Computed values

PBEsol ΔSCF on r2SCAN+rVV10 geometries predicts that a Si atom (in a molecule with no bond to the surface; bonded to N and 3 C) of intact adsorbed SiMe3(NH2) on hydroxylated α-cristobalite SiO$_2$(101) (single silanols, 4.9 OH/nm²) (adsorption density 0.61 nm⁻²) (remark: its lab check passed, but had no case like this) has a core-level Si 2p3/2 binding energy (from the vacuum level of the adsorbate-free surface, calibrated to one measured line) of 106.10 eV and a core-level Si 2p3/2 binding-energy shift (relative to the substrate's own line) of -2.30 eV.
r2SCAN ΔSCF on r2SCAN+rVV10 geometries predicts that a surface Si atom (bonded to 3 Si, and to N of the adsorbate; 1.4 Å below the adsorbate-free surface's top heavy atom; one of 2 alike) beside reacted Zr(NMe2)4 (split into C4H12F2N2Zr (with F2 from the slab, with no bond to the surface) and 2 × C2H6N (on Si)) on dimerized Si(100) (2×1) with a monolayer of F, one on each dimer atom (adsorption density 0.85 nm⁻²) (remark: its lab check passed, but had no case like this; other products may be lower) has a core-level Si 2p3/2 binding energy (from the vacuum level of the adsorbate-free surface, calibrated to one measured line) of 106.10 eV, a core-level Si 2p3/2 binding-energy shift (relative to the substrate's own line) of 0.56 eV, an initial-state part of the Si 2p3/2 shift (relative to the substrate's own line) of 0.30 eV and a final-state (screening) part of the Si 2p3/2 shift (relative to the substrate's own line) of 0.26 eV.
r2SCAN ΔSCF on r2SCAN+rVV10 geometries gives a Si atom (bonded to 4 I, and to O of the surface) of intact adsorbed SiI4 on Ru(0001) surface with a 1/4 ML p(2×2) oxygen adlayer in hcp hollow sites (adsorption density 0.99 nm⁻²) (remark: its lab check passed, but had no case like this; at best metastable, as a reacted form is lower) a core-level Si 2p3/2 binding energy (from the Fermi level, calibrated to one measured line) of 101.32 eV.
r2SCAN ΔSCF on r2SCAN+rVV10 geometries gives a Si atom (bonded to 4 H, and to O of the surface) of intact adsorbed SiH4 on bare monoclinic ZrO2(-111) (coverage 0.75 per nm²) (remark: its lab check passed, but had no case like this; at best metastable, as a reacted form is lower) a core-level Si 2p3/2 binding energy (from the vacuum level of the adsorbate-free surface, calibrated to one measured line) of 105.56 eV.
RPBE ΔSCF on r2SCAN+rVV10 geometries predicts that a surface Si atom (bonded to 4 Co and 2 Si, and to Nb of the adsorbate; 1.6 Å below the adsorbate-free surface's top heavy atom) beside reacted NbCl5 (split into Cl3Nb (on Co and Si) and 2 × Cl (on Si)) on clean Si-Co-Si trilayer-terminated CoSi$_2$(111) (adsorption density 0.91 nm⁻²) (remark: its lab check passed, but had no case like this; other products may be lower) has a core-level Si 2p3/2 binding energy (from the Fermi level, calibrated to one measured line) of 99.43 eV and a core-level Si 2p3/2 binding-energy shift (relative to the substrate's own line) of -0.07 eV.
HSE06 ΔSCF on r2SCAN+rVV10 geometries predicts that a surface Si atom (bonded to 3 C, and to O of the adsorbate; level with the adsorbate-free surface's top heavy atom; one of 2 alike) beside reacted acetic acid (split into C2H3O2 (on C and Si) and H (on C)) on bare 4H-polytype SiC(11-20) (adsorption density 0.93 nm⁻²) (remark: other products may be lower) has a core-level Si 2p3/2 binding energy (from the vacuum level of the adsorbate-free surface, calibrated to one measured line) of 105.58 eV and a core-level Si 2p3/2 binding-energy shift (relative to the substrate's own line) of 0.01 eV.
PBEsol ΔSCF on r2SCAN+rVV10 geometries gives a Si atom (bonded to 2 F, and to 2 Si of the surface) of intact adsorbed SiF2 on bare Pnma-NiSi(010) (shortest cell edge along b) (adsorption density 0.89 nm⁻²) (remark: its lab check passed, but had no case like this; the thin slab distorts; the surface is metastable, as it has a lower form; at best metastable, as a reacted form is lower) a core-level Si 2p3/2 binding energy (from the Fermi level, calibrated to one measured line) of 100.99 eV and a core-level Si 2p3/2 binding-energy shift (relative to the substrate's own line) of 1.23 eV.
PBEsol ΔSCF on r2SCAN+rVV10 geometries predicts that a surface Si atom (bonded to 3 N, and to As of the adsorbate; 0.3 Å below the adsorbate-free surface's top heavy atom) beside intact adsorbed AsH3 on clean β-Si$_3$N$_4$(0001) slab (adsorption density 0.67 nm⁻²) (remark: its lab check passed, but had no case like this; the surface is metastable, as it has a lower form; at best metastable, as a reacted form is lower) has a core-level Si 2p3/2 binding energy (from the vacuum level of the adsorbate-free surface, calibrated to one measured line) of 106.72 eV and a core-level Si 2p3/2 binding-energy shift (relative to the substrate's own line) of -0.01 eV.
HSE06 ΔSCF on r2SCAN+rVV10 geometries predicts that a surface Si atom (bonded to 2 Si and Ge, and to Sn of the adsorbate; 0.1 Å below the adsorbate-free surface's top heavy atom) beside the adsorbed product of the step Si-H* + Sn(NMe2)4 → Si-Sn(NMe2)3* + HNMe2 on H-terminated Si$_{0.5}$Ge$_{0.5}$(100)-(2×1) (one H per dimer atom) (adsorption density 0.82 nm⁻²) (remark: its lab check passed, but had no case like this; one random arrangement of the alloy; the product may have lower forms) has a core-level Si 2p3/2 binding energy (from the vacuum level of the adsorbate-free surface, calibrated to one measured line) of 104.10 eV and a core-level Si 2p3/2 binding-energy shift (relative to the substrate's own line) of 0.10 eV.
RPBE ΔSCF on r2SCAN+rVV10 geometries predicts that a Si atom (bonded to 3 H and N, and to 2 Mo of the surface) of intact adsorbed SiH3(NMe2) on uncovered (110) face of molybdenum (adsorption density 0.89 nm⁻²) (remark: its lab check passed, but had no case like this; at best metastable, as a reacted form is lower) has a core-level Si 2p3/2 binding energy (from the Fermi level, calibrated to one measured line) of 100.35 eV.
r2SCAN ΔSCF on r2SCAN+rVV10 geometries predicts that a Si atom (bonded to 4 Br, and to O and Ir of the surface) of intact adsorbed SiBr4 on p(2×2)-O/Ir(111) (0.25 ML, fcc hollow) (adsorption density 0.98 nm⁻²) (remark: its lab check passed, but had no case like this; at best metastable, as a reacted form is lower) has a core-level Si 2p3/2 binding energy (from the Fermi level, calibrated to one measured line) of 101.37 eV.
PBEsol ΔSCF on r2SCAN+rVV10 geometries gives a Si atom (bonded to 4 O, and to O of the surface) of intact adsorbed Si(OEt)4 on bare monoclinic HfO2(001) (coverage 0.95 per nm²) (remark: its lab check passed, but had no case like this; the surface is metastable, as it has a lower form; partly dissociated, with a bond stretched by over 18%; at best metastable, as a reacted form is lower) a core-level Si 2p3/2 binding energy (from the vacuum level of the adsorbate-free surface, calibrated to one measured line) of 107.86 eV.
PBEsol ΔSCF on r2SCAN+rVV10 geometries predicts that a Si atom (in Cl5Si2; bonded to 3 Cl and Si) of the adsorbed product of the step O-H* + Si2Cl6 → O-Si(SiCl3)Cl2* + HCl (SiCl3 = trichlorosilyl) on TiN(111) with a complete O monolayer at the would-be N positions and 1/3 ML of H bound to O (adsorption density 1.08 nm⁻²) (remark: its lab check passed, but had no case like this; an idealized termination; the product may have lower forms) has a core-level Si 2p3/2 binding energy (from the Fermi level, calibrated to one measured line) of 102.96 eV.
RPBE ΔSCF on r2SCAN+rVV10 geometries predicts that a Si atom (in SiH; bonded to H, and to 3 Co of the surface) of the adsorbed product of the step SiH2* → SiH* + H* (earlier: SiH4 dissociates at its bond to H, then the fragment gives H to the face) on uncovered (0001) face of cobalt (adsorption density 1.19 nm⁻²) (remark: its lab check passed, but had no case like this; the product may have lower forms) has a core-level Si 2p3/2 binding energy (from the Fermi level, calibrated to one measured line) of 99.14 eV.